DFT results

Q: What does BEEF-vdW give for Bi6 Ga7 P1 in I-4m2?
A: The volume is 32.4 Å³/atom.

Task: estimate the rev-vdW-DF2 result for Cl6 In1 La1 Li1 Na1 in R3.
Answer: volume 27.7 Å³/atom

Q: What does LDA give for Ba2 Br6 K1 Tl1 in R3?
A: The volume is 38.6 Å³/atom.

Task: estimate the HSE06 result for O8 Si1 Ti1 Zr2 in Imm2.
Answer: volume 10.8 Å³/atom

Q: What does PET-OMAD-S (machine-learned potential) give for CuAgGa2Se4 in I-4?
A: The volume is 22.9 Å³/atom.

Q: What does SCAN+rVV10 give for Au1 Ni1 Pd1 Sn1 in P3m1?
A: The volume is 17.6 Å³/atom.

Q: What does HSE06 give for Ir6Ge2Si in P-6?
A: The volume is 14.4 Å³/atom.

Q: What does r²SCAN give for B3 N2 Sb1 in P-4m2?
A: The volume is 9.6 Å³/atom.

Q: What does MACE-MPA-0 (machine-learned potential) give for As4 Nb1 S4 Ta3 in Pm?
A: The volume is 17.8 Å³/atom.

Q: What does GGA-PBEsol give for As1 Ga2 In2 Sb3 in Pmm2 ((100) biaxial strain, ε = +2%)?
A: The volume is 30.7 Å³/atom.

Q: What does HSE06 give for RbLiCd3O4 in Cm (+0.5% uniaxial strain along [010])?
A: The volume is 15.6 Å³/atom.

Task: estimate the GGA-PBEsol result for Ti4PtAg in P4/mmm.
Answer: volume 16.2 Å³/atom

Q: What does optB86b-vdW give for CuNi2Si in P4/mmm?
A: The volume is 11.0 Å³/atom.

Task: estimate the HSE06 result for Rh3 Ti2 W1 in P4/mmm.
Answer: volume 14.5 Å³/atom

Task: estimate the r²SCAN result for Al1 Ge1 Ru4 Zn2 in P4/mmm.
Answer: volume 13.3 Å³/atom

Q: What does LDA give for S2 Se4 W1 Zr2 in P3m1?
A: The volume is 21.1 Å³/atom.